DFT results

Formula, Case, Functional, Maximum restoring force on the Cl atom [eV/Å], Vertical rise Δz of Cl at maximum force [angstrom], Polar emission angle as the Cl comes clear of the surface [deg], Lateral translational energy of Cl upon detachment from the surface [eV], Substrate kinetic energy as the chlorine atom escapes from the surface [eV], Maximum atomic displacement in the slab as the Cl atom clears the surface [angstrom]
"AlN(0001), with NH2 on three in four of the top Al atoms and NH3 on the rest, then modified (NH2 replaced by Cl: 1.0 per nm²)", "recoil ejection of Cl from the surface, kick along the outward normal to the Cl atom, which has 1 Cl-Al bond to the surface and lies 0.22 Å below the highest atom, 1.00 nm² cell at 0 K, one trajectory after a recoil of 6.736 eV", r²SCAN molecular dynamics, 1.22, 0.44, 1, 0.00, 0.47, 0.50
"initially bare Cu(110), then modified (added Cl: 16.7 per nm²)", "recoil ejection of Cl from the surface, kick along the outward normal to the Cl atom, which has 2 Cl-Cu bonds to the surface and lies 2.61 Å below the highest atom, 0.72 nm² cell at 0 K, one trajectory after a recoil of 5.866 eV", r²SCAN molecular dynamics, 1.49, 0.52, 8, 0.02, 0.77, 0.86